Calculated properties

When the gas-phase ligand exchange Si(CH3)3(N(CH3)2) + SiH2Cl2 → SiCl(CH3)3 + SiH2ClN(CH3)2 is calculated with ωB97X-D3(BJ), the entropy change of the reaction at 298 K and 1 bar is -3.0 J/(mol K) and the ΔZPE_rxn is 1.7 kJ mol⁻¹.
We ran ωB97X-D3(BJ) on the gas-phase reaction AlF3 + H2O2 → Al(OOH)F2 + HF and found that its entropy change of the reaction at 298 K and 1 bar is -12.2 J/(mol K) and its ΔZPE_rxn is -4.7 kJ mol⁻¹.
When the gas-phase reaction RuO4 + cyclo[NHSiH2NHSiH2] → RuO3(cyclo[NSiH2NHSiH2])(OH) (second reactant: a molecular model of a silazane ring of two Si; surface modeled: silicon nitride) is calculated with ωB97X-D3(BJ) (remark: a structure keeps a stray imaginary mode; a species has a lower, rearranged form), the entropy change of the reaction at 298 K and 1 bar is -158.8 J/(mol K) and the ΔZPE_rxn is 7.1 kJ mol⁻¹.
When gas-phase ligand exchange between TiCl4 and SiH2I2 to form TiCl3I and SiH2ClI is calculated with ωB97X-D3(BJ), the entropy change of the reaction at 298 K and 1 bar is 16.1 J/(mol K) and the ΔZPE_rxn is 0.6 kJ mol⁻¹.
When the gas-phase ligand exchange TiCpCl3 + AlH3 → TiHCpCl2 + AlH2Cl is calculated with ωB97X-D3(BJ), the entropy change of the reaction at 298 K and 1 bar is 5.3 J/(mol K) and the ΔZPE_rxn is 3.9 kJ mol⁻¹.
When the gas-phase protolysis Al(CH3CH(CH3)O)(CH3)2 + N2H4 → Al(NH2NH)(CH3)2 + CH3CH(CH3)OH is calculated with ωB97X-D3(BJ), the entropy change of the reaction at 298 K and 1 bar is -4.4 J/(mol K) and the ΔZPE_rxn is -1.3 kJ mol⁻¹.
We ran ωB97X-D3(BJ) on the gas-phase protolysis AlF3 + CH3OH → Al(CH3O)F2 + HF and found that its entropy change of the reaction at 298 K and 1 bar is 4.3 J/(mol K) and its ΔZPE_rxn is -5.8 kJ mol⁻¹.
When the gas-phase reaction in which NH3 adds oxidatively to the acetylacetonato complex Ir(acac)(CO)2 to produce IrH(acac)(NH2)(CO)2 (acac: acetylacetonate) is calculated with ωB97X-D3(BJ) (remark: the path may end in a higher isomer of the product), the entropy change of the reaction at 298 K and 1 bar is -143.4 J/(mol K) and the ΔZPE_rxn is 1.2 kJ mol⁻¹.
We ran ωB97X-D3(BJ) on gas-phase ligand exchange between Si(CH3)4 and BH3 to form SiH(CH3)3 and BH2CH3 and found that its entropy change of the reaction at 298 K and 1 bar is 35.9 J/(mol K) and its ΔZPE_rxn is 3.0 kJ mol⁻¹.
We ran ωB97X-D3(BJ) on the gas-phase reaction Ru(C2H5)Cp(CO) + HOSiH2OSiH2OH → RuH(OSiH2OSiH2OH)(C2H5)Cp(CO) (second reactant: a molecular model of a pair of neighbouring silanols; surface modeled: silica) (remark: a species has a lower, rearranged form) and found that its entropy change of the reaction at 298 K and 1 bar is -212.2 J/(mol K) and its ΔZPE_rxn is 7.4 kJ mol⁻¹.
We ran ωB97X-D3(BJ) on the gas-phase reaction Ru(dmbd)(CO)2 + cyclo[NHSiH2NHSiH2] → RuH(cyclo[NSiH2NHSiH2])(dmbd)(CO)2 (second reactant: a molecular model of a silazane ring of two Si; surface modeled: silicon nitride; dmbd: 2,3-dimethylbutadiene) (remark: the pair has a much lower bound form, so the molecule may stay on the site instead; a structure keeps a stray imaginary mode) and found that its entropy change of the reaction at 298 K and 1 bar is -183.9 J/(mol K) and its ΔZPE_rxn is -0.4 kJ mol⁻¹.
When the gas-phase reaction MoO2Br2 + Si(OCH3)(OSiH3)3 → MoO(OSi(OSiH3)3)(CH3O)Br2 (second reactant: a molecular model of a methoxy group; surface modeled: silica) is calculated with ωB97X-D3(BJ), the entropy change of the reaction at 298 K and 1 bar is -223.5 J/(mol K) and the ΔZPE_rxn is 6.8 kJ mol⁻¹.
When the gas-phase ligand exchange Pt(MeCp)(CH3)3 + Zn(C2H5)2 → Pt(C2H5)(MeCp)(CH3)2 + Zn(C2H5)(CH3) is calculated with ωB97X-D3(BJ), the entropy change of the reaction at 298 K and 1 bar is -12.0 J/(mol K) and the ΔZPE_rxn is 0.1 kJ mol⁻¹.
We ran ωB97X-D3(BJ) on the gas-phase oxidative addition Ir(EtCp) + SiH2Cl2 → IrH(SiHCl2)(EtCp) and found that its entropy change of the reaction at 298 K and 1 bar is -202.7 J/(mol K) and its ΔZPE_rxn is 8.1 kJ mol⁻¹.
When gas-phase ligand exchange between ScCl3 and Zn(C2H5)2 to form Sc(C2H5)Cl2 and Zn(C2H5)Cl is calculated with ωB97X-D3(BJ), the entropy change of the reaction at 298 K and 1 bar is 9.4 J/(mol K) and the ΔZPE_rxn is -2.8 kJ mol⁻¹.
When the gas-phase ligand exchange Pt(MeCp)(CH3)3 + AlCl3 → Pt(MeCp)(CH3)2Cl + Al(CH3)Cl2 is calculated with ωB97X-D3(BJ), the entropy change of the reaction at 298 K and 1 bar is 10.7 J/(mol K) and the ΔZPE_rxn is -2.3 kJ mol⁻¹.